Calculated properties

Crystal; Symmetry; Theory; Shear modulus [GPa]; Young's modulus [GPa]
Ba4Ti3O10; Fmm2; DFT (r2SCAN); 56; 143